Computed values

PET-OMat-S (machine-learned potential) run on AuCu3Ge4 (P2/m, monoclinic) finished: cell volume per atom = 17.0 Å³/atom
optB86b-vdW run on In3SbTe6, sheet (remark: doubtful) finished: IP = 5.34 eV